{"compound": "C54 TiSi2", "system": "(100) surface, slab thickness = 6.0 Å", "method": "PW91", "remark": "doubtful: it includes the strain energy of another functional's geometry", "surface energy per unit area [J/m²]": 2.04}
{"compound": "rutile-type IrO2", "system": "(001) surface, slab thickness = 6.3 Å", "method": "GGA-PBEsol", "surface energy per unit area [J/m²]": 2.60}
{"compound": "orthorhombic ZnMg2O3", "space_group": "Immm", "system": "(001) surface, slab thickness = 9.1 Å", "method": "GGA-PBEsol", "remark": "doubtful: it includes the strain energy of another functional's geometry", "surface energy per unit area [J/m²]": 2.15}
{"compound": "InN", "space_group": "F-43m", "system": "(110) surface, 3.5 Å film", "method": "GGA-PBEsol", "surface energy per unit area [J/m²]": 1.23}
{"compound": "tetragonal FeCrV2", "space_group": "P4/mmm", "system": "(110) surface, slab thickness = 4.0 Å", "method": "GGA-PBE", "remark": "doubtful: it includes the strain energy of another functional's geometry", "surface energy per unit area [J/m²]": 2.81}
{"compound": "tetragonal Al2AgTi", "space_group": "P4/mmm", "system": "(110) surface, slab thickness = 10.2 Å", "method": "r²SCAN+D3(BJ)-ATM", "surface energy per unit area [J/m²]": 1.68}
{"compound": "trigonal ZnMgO2", "space_group": "P3m1", "system": "(11-20) surface, slab thickness = 6.6 Å", "method": "MACE-MPA-0 (machine-learned potential)", "surface energy per unit area [J/m²]": 1.13}
{"compound": "monoclinic Ga2AsP", "space_group": "Cm", "system": "(010) surface, slab thickness = 11.7 Å", "method": "LDA", "remark": "doubtful: it includes the strain energy of another functional's geometry", "surface energy per unit area [J/m²]": 0.79}
{"compound": "rhombohedral Al3Ga2PSb4", "space_group": "R3m", "system": "(11-20) surface, slab thickness = 4.2 Å", "method": "r²SCAN", "surface energy per unit area [J/m²]": 0.49}
{"compound": "9R-ZnS", "system": "(11-20) surface, slab thickness = 3.8 Å", "method": "r²SCAN", "remark": "doubtful: it includes the strain energy of another functional's geometry", "surface energy per unit area [J/m²]": 0.41}
{"compound": "rhombohedral Zn5S2Se2Te", "space_group": "R3m", "system": "(11-20) surface, slab thickness = 7.9 Å", "method": "GGA-PBE", "remark": "doubtful: it includes the strain energy of another functional's geometry", "surface energy per unit area [J/m²]": 0.30}
{"compound": "PtCoOSe", "space_group": "R3m", "system": "(11-20) surface, 7.9 Å film", "method": "GGA-PBE", "surface energy per unit area [J/m²]": 0.44}
{"compound": "orthorhombic TiZnO3", "space_group": "Pna21", "system": "(010) surface, slab thickness = 7.6 Å", "method": "MACE-MPA-0 (machine-learned potential)", "surface energy per unit area [J/m²]": 1.03}
{"compound": "tetragonal In3AsSb2", "space_group": "I-4m2", "system": "(100) surface, slab thickness = 9.0 Å", "method": "GGA-PBEsol", "surface energy per unit area [J/m²]": 0.45}
{"compound": "tetragonal GaAgS2", "system": "(110) surface, slab thickness = 6.0 Å", "method": "SevenNet-l3i5 (machine-learned potential)", "surface energy per unit area [J/m²]": 0.37}
{"compound": "trigonal Ge3Si2C", "space_group": "P3m1", "system": "(11-20) surface, slab thickness = 7.4 Å", "method": "GGA-PBEsol", "surface energy per unit area [J/m²]": 0.95}
{"compound": "monoclinic SnSi2O6", "space_group": "C2/c", "system": "(001) surface, slab thickness = 7.7 Å", "method": "PET-OMat-S (machine-learned potential)", "surface energy per unit area [J/m²]": 1.70}
{"compound": "fergusonite NbYO4", "system": "(010) surface, slab thickness = 5.5 Å", "method": "GGA-PBEsol", "surface energy per unit area [J/m²]": 1.30}
{"compound": "trigonal AlNbTiC", "space_group": "P-3m1", "system": "(10-10) surface, slab thickness = 10.6 Å", "method": "GGA-PBE", "remark": "doubtful: it includes the strain energy of another functional's geometry", "surface energy per unit area [J/m²]": 2.75}
{"compound": "C16 CuAl2", "system": "(101) surface, slab thickness = 5.7 Å", "method": "GGA-PBE", "surface energy per unit area [J/m²]": 1.10}
{"compound": "monoclinic AlInO3", "space_group": "C2/m", "system": "(001) surface, slab thickness = 11.7 Å", "method": "PBEsol+D3(BJ)", "remark": "doubtful: it includes the strain energy of another functional's geometry", "surface energy per unit area [J/m²]": 1.86}
{"compound": "monoclinic SiC", "space_group": "Cm", "system": "(010) surface, slab thickness = 7.0 Å", "method": "GGA-PBE", "surface energy per unit area [J/m²]": 1.29, "experiment": "SiC (hexagonal, P63mc): mean surface energy = 3 J/m²"}
{"compound": "monoclinic GaTi2SeS2", "space_group": "C2", "system": "(100) surface, slab thickness = 14.1 Å", "method": "GGA-PBEsol", "surface energy per unit area [J/m²]": 0.23}
{"compound": "monoclinic Fe5Mn", "space_group": "C2/m", "system": "(100) surface, slab thickness = 3.4 Å", "method": "GGA-PBEsol", "surface energy per unit area [J/m²]": 3.15}